DFT results

[r2SCAN+rVV10] InCrBr3 [P21/c], -1.5% biaxial strain in the (001) plane, other dimensions held: net spin moment = 0.80 Bohr magnetons per atom
[MACE-MPA-0 (machine-learned potential)] ordered Mg0.5Zn0.5Te [Cm]: V/N = 32.3 Å3/atom
[DFT-PBEsol] CdMnTe2 [I-42d] (remark: not the ground state): ΔHf = -0.14 eV per atom
[DFT (r2SCAN)] delafossite CuInO2 [R-3m], -2% uniaxial strain parallel to [0001]: ΔE vs. the undeformed cell = 4.493 meV per atom, tension-positive uniaxial stress = -5.143 GPa
[DFT (LDA)] Ti3Co3Ge2Si [P-6] (remark: doubtful: it includes the strain energy of another functional's geometry): ΔHf = -0.76 eV per atom
[DFT-PBE] ScInSi2O7 [C2]: ΔHf = -2.68 eV per atom
[DFT-PBE] CdBr2, sheet: CBM depth below vacuum = 4.06 eV
[SevenNet-0 (machine-learned potential)] Hf3Nb3CrN7 [Cm]: lowest optical phonon frequency at Γ (imaginary shown as negative) = 62.84 cm⁻¹
[DFT-PBE] B1 GeC: ΔHf = 1.21 eV per atom
[rSCAN] LiPtF6 [R-3], (0001) in-plane biaxial strain of -0.75%: electronic DOS in a window of about ±0.2 eV centered on the Fermi energy = 0.935 states/eV per atom, ΔE vs. the undeformed cell = 0.599 meV per atom, half-trace of the in-plane stress tensor (compression negative) = -0.408 GPa
[PET-OMAD-S (machine-learned potential)] Sn2CGe [P-4m2]: bulk modulus = 79 GPa
[SCAN] WTe2, two-dimensional (2D) nanosheet: ionisation energy = 4.83 eV
[DFT-PBE] Hg5SSe2Te2 [R3m]: ΔHf = -0.15 eV per atom
[DFT (LDA)] PtPdNi2Si4 [Pm], (001) in-plane biaxial strain of +0.8%: electronic DOS in a window of about ±0.2 eV centered on the Fermi energy = 0.249 states/eV per atom, ΔE vs. the undeformed cell = 1.631 meV per atom, half-trace of the in-plane stress tensor (compression negative) = 2.330 GPa
[DFT (LDA)] In2GaAlO6 [P-6m2], +1% biaxial strain in the (11-20) plane (remark: doubtful): reciprocal of the direction-averaged inverse hole effective mass = 1.857 m0
[DFT (r2SCAN)] LiMgF3 [Pm-3m] (remark: doubtful: it includes the strain energy of another functional's geometry): ΔHf = -3.38 eV per atom